First-principles data

[PBEsol] single Cr adatom at a square-microfacet (A-type) step on the Au(111) surface (remark: the same calculation in r2SCAN+rVV10 missed its lab check on barriers): activation energy for adatom hopping on the upper terrace = 0.084 eV, activation energy for adatom hopping along the foot of the step = 0.519 eV, E_a for step descent by hopping (initial state at the upper step edge) = 0.447 eV, additional step-edge barrier for hopping down, taken as descent saddle energy minus terrace saddle energy = 0.350 eV, push-out barrier for step descent, from the upper edge = 0.158 eV, saddle-point energy for step descent by exchange relative to the terrace-diffusion saddle point = 0.060 eV
[rev-vdW-DF2] substitutional Ga at the Co site 1.9 Å below the Co/Si-terminated CoSi₂(110) surface (remark: metastable, as a structure with a displaced host atom lies lower): perpendicular height of gallium measured from the outermost atoms of the clean surface = -1.77 Å, off-site displacement of Ga = 0.16 Å, shortest d(Ga–Si) = 2.51 Å, net Bader charge of Ga = -0.32 e, largest atomic displacement in the host lattice = 0.41 Å
[PBEsol ΔSCF on r2SCAN geometries] monoclinic ZrO2(010) between TiN(001) electrodes with 5.5 more O per nm², added Al atom (bonded to 2 O at 1.71 to 1.84 Å and 2 N at 1.90 to 1.91 Å; 1.0 Å outside the electrode's outer plane) at Al on Ti's site (1.0 Å outside the electrode's outer plane) in a stack (remark: atoms' shifts narrowly missed their lab check; one small model of the interface; atoms move off their sites; the oxide's binding energies are probably too high): Al 2p core-electron binding energy (CEBE) from the Fermi level, with one-line calibration to experiment = 73.80 eV
[PBEsol + non-self-consistent spin-orbit coupling on rescaled r2SCAN geometries] niobium monophosphide [#109], freestanding 0.66-nm-thick (112)-oriented thin film, 6 atomic layers, unlike faces with the top one Nb-terminated, with 3.4 H atoms/nm² adsorbed in an ordered layer on the top face, 300 K, current along [1-10] (remark: not checked against measurements): width-normalised ballistic conductance for a chemical potential shift of -0.2 eV = 1.78 G₀/nm, width-normalised ballistic conductance for a chemical potential shift of -0.1 eV = 2.19 G₀/nm, width-normalised ballistic conductance for a chemical potential shift of +0.1 eV = 3.84 G₀/nm, width-normalised ballistic conductance for a chemical potential shift of +0.2 eV = 3.86 G₀/nm
[r2SCAN] amorphous 2:3:1 indium-gallium-zinc oxide, O atom (bonded to 1 In and 2 Ga; 3.40 Å from the defect) at an O vacancy holding one H (charge -1; as H on metal; the missing O was bonded to 1 In, 2 Ga and 1 Zn; nearest metals In at 1.6 Å, Ga at 2.0 Å, Ga at 2.1 Å, Zn at 2.7 Å and Ga at 3.5 Å) (remark: such values missed their lab check; a learned potential made the glass; it may ionize in a larger cell; metals trap two of the electrons, and in HSE06 such forms are almost never as stable as charge +1): ¹⁷O NMR quadrupolar coupling parameter C_Q = 4.77 MHz, asymmetry η_Q of the quadrupole coupling tensor = 0.60
[r2SCAN+rVV10] one Se atom on free-standing graphene with a divacancy whose 4 rim atoms each carry one H (remark: the atom probably desorbs more easily than it passes): zero-point correction to the translocation barrier relative to the initial adsorption site = 0.01 eV
[TASK] Si-site vacancy close to the SiO₂/Si₀.₂₅Ge₀.₇₅(001) interface with relaxed Si₀.₂₅Ge₀.₇₅, 2.4 Å into the Si0.25Ge0.75 from interface 1, at a site bonded to 2 Ge + 2 Si (remark: one site in one model; includes a wider rearrangement of the stack; not converged with the cell's size; the same calculation in HSE06 missed its lab check): effective U for charge state -1 = 0.45 eV
[r2SCAN] Co at the Σ5 (001) twist grain boundary in fcc Ir, one solute atom per 0.74 nm² (remark: this method missed its lab check): energy change on moving the solute from a substitutional site in bulk Ir to the most stable segregation site = -0.15 eV
[rev-vdW-DF2] CH3NC(CH3)NCH2 adsorbed on Al-terminated Ni2Al3(10-11): ΔZPVE on adsorption = 0.07 eV, net Bader charge of the adsorbate = -1.63 e, ΔΦ_ads at an area of 1.21 nm² per adsorbate = -0.58 eV, maximum harmonic vibrational wavenumber of the adsorbate = 3062 1/cm
[PBEsol on HSE06 geometries] aluminium nitride, S dopant on a N site neighboring a Zn dopant on an Al site, charge +1, spin 1/2, about Cs symmetry, nucleus: N with 3 Al at 1.85 to 1.89 Å and 1 Zn at 1.91 Å, 3.36 Å from the atom with the most spin, mean of 2 alike: ¹⁴N isotropic hyperfine coupling constant = 0.83 MHz, dipolar hyperfine coupling T of ¹⁴N (A∥ = A_iso + 2T) = 3.15 MHz, ¹⁴N quadrupole coupling constant e²qQ/h = 1.07 MHz, spin density integrated over the atom's Voronoi cell = 0.061 electrons
[rev-vdW-DF2] unmodified cobalt (0001), ordered monolayer of the thiol C6H5F9S (R-SH → RS* + ½ H2, R = 1H,1H,2H,2H-perfluorohexyl), 3.81 molecules per nm², 2 per cell (remark: this kind of calculation missed its lab check): SAM thickness (uncoated surface's top atom to molecules' top atom, H atoms excluded) = 10.0 Å
[r2SCAN] initially clean W(110) surface with H at a coverage of 14.2 × 10¹⁴ cm⁻², recoil ejection of WH from the surface, kick along the outward normal to the group WH as a whole with ligands that it shared with its neighbours, which has 10 W-W, 2 W-H and 2 H-W bonds to the surface and whose W lies 1.10 Å below the highest atom, 0.85 nm² cell at 0 K: avg. Bader charge (bonded H neighbors, pre-kick) = -0.41 e, avg. Bader charge (bonded W neighbors, pre-kick) = 0.24 e
[HSE06] β-Ga2O3 [C2/m], Ca on Ga's site next to interstitial Li, charge +1, spin 1/2, on the Ga site with 6 O at a mean 2.00 Å, about C1 symmetry, nucleus: O with 2 Ga at 1.91 to 2.07 Å and 1 Ca at 2.31 Å, with the most spin: net p-electron spin within the atom's projector augmented-wave sphere = 0.676 electrons
[r2SCAN+rVV10] hydroxylated α-cristobalite SiO₂(101) (single silanols, 4.9 OH/nm²), band of the O-H stretch of OH bonded to Si (the higher in wavenumber of 2 such; one mode per cell) at the reacting site before the step La-O-H* + HfCl4 → La-O-HfCl3* + HCl (earlier: LaCp3 binds at O-H and loses Cp as CpH, then H2O replaces the grafted group's Cp with OH, releasing CpH (twice)), 1.6 nm² cell (remark: other bonds also changed, which the equation doesn't show): avg. bond length (stretching bonds) = 0.960 Å, Cartesian spring constant between the bonded atoms along the internuclear axis = 50.4 eV/Å²
[HSE06] wurtzite beryllium monoxide, W dopant on a Be site, with the pure elements as reservoirs (remark: a hybrid suits this metal reservoir poorly; not checked against measurements): ΔH_f (E_F = E_VBM + E_g/2) = 10.35 eV, q minimizing the formation energy E_f(q) at E_F = E_g/2 above the VBM = 1 e, E_form at the VBM (q = +4) = -2.02 eV, E_form at the VBM (q = +3) = -1.00 eV, E_form at the VBM (q = +2) = 1.09 eV, E_form at the VBM (q = +1) = 5.56 eV
[r2SCAN] amorphous oxide of Ga and Zn in the atomic ratio 5:1, Zn atom (bonded to 5 O; 3.23 Å from the defect) at interstitial H (charge +1; as a hydroxyl; nearest metals Ga at 2.4 Å, Zn at 2.6 Å, Ga at 2.6 Å, Zn at 3.1 Å and Ga at 3.1 Å) (remark: such values missed their lab check; a learned potential made the glass; includes a lasting rearrangement of the glass): QCC C_Q for Zn-67 = -16.0 MHz, asymmetry η_Q of the quadrupole coupling tensor = 0.57
[r2SCAN with HSE06 band edges] cubic scandium sesquioxide [#206], interstitial K atom (remark: the carriers may be the host's own; a lower state may be missing; such peaks were too low in GaN): emission peak energy for radiative hole capture in charge state 0 = 3.50 eV
[r2SCAN ΔSCF on r2SCAN+rVV10 geometries] clean C54 TiSi₂(001) surface, surface Ti atom (bonded to 5 Si, and to 2 C of the adsorbate; level with the adsorbate-free surface's top heavy atom) beside intact adsorbed Mo(CO)6, coverage 0.64 per nm² (remark: its lab check passed, but had no case like this; the thin slab distorts; the surface is metastable, as it has a lower form; its calibration, in a metal, may not carry over; at best metastable, as a reacted form is lower): E_B(Ti 2p3/2) (E_F = 0, calibrated to one experimental line) = 454.06 eV
[r2SCAN ΔSCF] indium monophosphide, C dopant on a P site neighboring an O dopant on a P site, charge 0, atom: O with 3 In at 2.21 Å, part of the defect (remark: such values missed their lab check; one k-point can split like atoms by about 0.3 eV): O 1s core-level binding energy shift relative to substitutional O on the P site in charge state +1 = -0.65 eV, initial-state term of ΔE_B(O 1s) (reference: O on the P site, defect charge +1) = -0.87 eV, final-state contribution to the O 1s core-level shift relative to O on the P site in charge state +1 = 0.22 eV
[HISS] F-decorated N dangling bond at an Si–N–Si site close to the Si₃N₄-on-Si(001) interface, 4.4 Å into the amorphous Si3N4 from interface 1 (remark: one site in one model; shallow levels aren't counted; a lower structure may be missing): stable defect charge state q from VBM to CBM of Si = 0.00 e
[r2SCAN with semicore states] amorphous 2:1:1 indium-gallium-zinc oxide, O atom (bonded to 4 In at 2.09 to 2.53 Å), defect-free, quenched sample 8 (remark: such values missed their lab check; a learned potential made the glass): ¹⁷O NMR quadrupolar coupling parameter C_Q = -3.14 MHz
[r2SCAN] amorphous 2:1:2 indium-gallium-zinc oxide, In atom (bonded to 5 O; to 4 O without the defect; 2.66 Å from the defect) at interstitial H (charge +1; as a hydroxyl; nearest metals Zn at 2.4 Å, In at 2.7 Å, In at 2.7 Å, In at 2.8 Å and Zn at 2.9 Å) (remark: such values missed their lab check, which had only other elements; a learned potential made the glass): C_Q (e²qQ/h) of ¹¹⁵In = 86 MHz, asymmetry η_Q of the quadrupole coupling tensor = 0.60
[r2SCAN] intermetallic ScAl [#221], Ga dopant on an Al site (remark: not checked against measurements): solution energy of Ga relative to bulk Ga and bulk Al = -0.26 eV
[HSE06] 4H-SiC [P63mc], Si on C's site next to interstitial C, 4H polytype, charge +1, spin 1/2, on the quasi-cubic site of C, about Cs symmetry, nucleus: C with 1 C at 1.43 Å and 3 Si at 1.80 to 1.91 Å, part of the defect and with the most spin (remark: this charge is never the stable one): A(¹³C) principal value (smallest in magnitude) = 11.7 MHz, intermediate-magnitude principal value of the ¹³C hyperfine tensor = 14.3 MHz, principal ¹³C hyperfine coupling constant of largest magnitude = 180 MHz, core spin-polarisation contribution to the ¹³C Fermi contact term = -66.4 MHz
[rev-vdW-DF2] HCOOH(ads) on I-precovered Mo(110) with an I areal density of 5.3 × 10^14 cm⁻², 1.12 nm² cell: net Bader charge of the adsorbate = -0.99 e, adsorption-induced work function change = -0.02 eV, maximum harmonic vibrational wavenumber of the adsorbate = 3276 1/cm
[HSE06] O interstitial in amorphous In-Ga-Zn-O (In:Ga:Zn = 1:3:6), mean over sites (remark: a learned potential made the glass; not checked against measurements; it may sooner change its charge at some sites; a lower hop is often missed): lowest single-hop barrier (charge -2, the spare oxide ion moves on) = 0.79 eV
[HSE06-D3(BJ)//r2SCAN+rVV10] fluorinated m-HfO₂(1̄11) with 18.3 F/nm², reaction Hf* + 4 F* + 2 CH3SH(g) → Hf vacancy + HfF2(SCH3)2(g) + 2 HF(g) at a top Hf atom (originally bonded to 6 F; already out on the surface, 6.3 Å from its lattice site), in a rebuilt form of the surface, 1.31 nm² cell (remark: r2SCAN+rVV10 missed its lab check on which materials etch; the surface has many rebuilt forms, and lower ones may exist; the surface is metastable, as it has a lower form): overall reaction energy per removed atom = 4.15 eV
[ωB97M-V/SMD//B3LYP-D4] the aqueous oxidation of the In-P bond of In(OH)2(H2O)-PH2 (a cluster model of InP) by H2O2, 6 further explicit waters, etchant at 1 mol/L, multistep oxidation (remark: this method missed its lab check; includes the metal's uptake of water; the metal may hold too few waters): Gibbs free energy of the reactant complex relative to the separated reactants at 25 °C = -22.0 kJ mol⁻¹, Gibbs free energy of the first transition state (In-O bond formation and 2 H transfers) relative to the separated reactants at 25 °C = 13.0 kJ mol⁻¹, ΔG of the intermediate vs. separated reactants (bond intact, new ligand other than H2O on the metal, 25 °C) = -11.7 kJ mol⁻¹, ΔG of the product complex vs. separated reactants (25 °C) = -341.1 kJ mol⁻¹
[r2SCAN+rVV10 with HSE06 band edges] Bi3SbTe6 [R-3m], S on Te's site, an ordered alloy, on the 6c site with 3 Bi neighbours at a mean 3.07 Å (remark: this method missed its lab check): only stable charge state q = 0.00 e
[HSE06] zinc monoselenide, Se self-interstitial, net spin 1 μB at charge +1 and 0 μB at charge 0 (remark: such values missed their lab check): structural relaxation energy of the q = +1 state from the atomic positions of the q = 0 state = 0.30 eV, Huang–Rhys factor on the q = +1 potential energy surface, starting from the q = 0 structure = 20, effective vibrational energy ħΩ of the charge +1 state along the +1/0 configuration coordinate = 13 meV, structural relaxation energy of the q = 0 state from the atomic positions of the q = +1 state = 0.36 eV, Huang–Rhys factor on the q = 0 potential energy surface, starting from the q = +1 structure = 21, effective vibrational energy ħΩ of the charge 0 state along the +1/0 configuration coordinate = 16 meV
[HSE06] wurtzite-type Al₀.₆₇Sc₀.₃₃N with magnesium substituted on 2.08% and silicon on 2.08% of the cation sites, stress-free, one quasi-random Al30Sc16SiMgN48 cell, single domain (remark: not checked against measurements): elastic stiffness coefficient c11 (Voigt notation) = 313 GPa, elastic stiffness coefficient c12 (Voigt notation) = 147 GPa, elastic stiffness coefficient c13 (Voigt notation) = 133 GPa, elastic stiffness coefficient c33 (Voigt notation) = 208 GPa, elastic stiffness coefficient c44 (Voigt notation) = 103 GPa
[HSE06 + transition-state theory with a kT/h prefactor] threefold-coordinated C atom (Si_3≡C•) near the interface of SiO₂ on polar 4H-SiC faces, 0.8 Å into the 4H-SiC from interface 2, the C face, (000-1), of 4H-SiC against SiO2, total charge 0, reaction: C-H + HCl → C-Cl + H2 (remark: one path at one site in one model; the products have a lower arrangement; not checked against measurements): common logarithm of the zero-point-corrected back-reaction rate in s⁻¹ at 125 °C = -5.4, common logarithm of the zero-point-corrected back-reaction rate in s⁻¹ at 400 °C = 2.3